DFT results

The (311) surface of half-Heusler ErAuSn [F-43m] (ending in half a plane of Au over Sn, from the bulk band edges) was studied in r2SCAN meta-GGA (remark: 4f levels left out), where its VBM depth below vacuum equals 4.06 eV. The (011) surface of FeAlF5 [Immm] (ending in F over Fe, from the bulk band edges) was studied in HSE06 hybrid DFT, where its VBM depth below vacuum equals 5.91 eV. the (010) double perovskite Bi2NiMnO6 surface [P21/c] (outermost layer O, subsurface O, from the bulk band edges) was studied in HSE06 hybrid DFT, where its VBM depth below vacuum equals 6.22 eV. The (001) surface of Ca3WO6 [P21/c] (ending in O over O and CaW, from the bulk band edges) was studied in HSE06 hybrid DFT, where its VBM depth below vacuum equals 7.02 eV. The (010) surface of Sb3AsS6 [Pmc21] (ending in S over As, S, S and Sb, from the bulk band edges) was studied in HSE06 hybrid DFT, where its VBM depth below vacuum equals 6.71 eV. Within HSE06 hybrid DFT, the (0001) rhombohedral PtSe2 surface [R-3m] (outermost layer Se, subsurface Pt, from the bulk band edges) is found to have a VBM depth below vacuum of 5.40 eV. the (100) triclinic Ag2PdSnF8 surface [P-1] (outermost layer Ag, subsurface F, from the bulk band edges) was studied in r2SCAN meta-GGA, where its VBM depth below vacuum equals 6.71 eV. Within HSE06 hybrid DFT, the (001) surface of HgCdTe2 [P-4m2] (ending in half a plane of Hg over Te, from the bulk band edges) is found to have a VBM depth below vacuum of 5.33 eV.